HISS predicts that a P vacancy with added O near the interface of Al$_{2}$O$_{3}$ on In-terminated InP(001) (2.0 Å from interface 1 into the InP, whose upper (001) face is cation-terminated and abuts Al$_{2}$O$_{3}$) (remark: one site in one model; shallow levels aren't counted; includes a wider rearrangement of the stack) has a stable charge with the Fermi level at the VBM of InP of 1 e and a stable charge with the Fermi level at the CBM of InP of -1 e.